First-principles data

[r²SCAN+D3(BJ)] ordered Sn0.5Ge0.25Si0.25 (space group R3m) (remark: doubtful: it includes the strain energy of another functional's geometry): energy of formation = 0.1 eV per atom
[LAK] RuTiTaHfO8 (space group P-1) (remark: doubtful: it includes the strain energy of another functional's geometry): energy of formation = -3.0 eV per atom
[PET-MAD-S 1.6+D3(BJ) (machine-learned potential)] rhombohedral ZnIn2S4 (space group R3m), sheet, 1 layer: energy of formation = -0.8 eV per atom
[DFT (LDA)] Ti3ZrHf4S16 (space group P-3m1) (remark: doubtful: it includes the strain energy of another functional's geometry): energy of formation = -1.6 eV per atom
[DFT-r2SCAN] Sn4PbSe5 (space group I4/mmm): energy of formation = -0.5 eV per atom
[DFT-PBE] Ga2In3AlSe6, nanosheet: energy of formation = -0.6 eV per atom
[SCAN] InSc3O6 (space group Pc): energy of formation = -3.4 eV per atom
[DFT-PBE] HfIn6MgO12 (space group C2): energy of formation = -1.8 eV per atom
[rev-vdW-DF2] ReMoS2Se2 (space group Cm), nanosheet, 1 layer: energy of formation = -0.5 eV per atom
[optB88-vdW] ordered Sn0.75Si0.25C (space group P-43m): energy of formation = 0.7 eV per atom
[DFT-PBEsol] cubic TiS2 (space group Fd-3m) (remark: doubtful: it includes the strain energy of another functional's geometry): energy of formation = -1.3 eV per atom [observed: TiS2 (hexagonal, P-3m1): formation enthalpy = -407.1 kJ/mol (298 K)]
[DFT-PBE] Nb2O5 (space group Cm) (remark: doubtful: it includes the strain energy of another functional's geometry): energy of formation = -2.5 eV per atom [observed: Nb2O5 (phase not stated): formation enthalpy = -1940 kJ/mol (298 K)]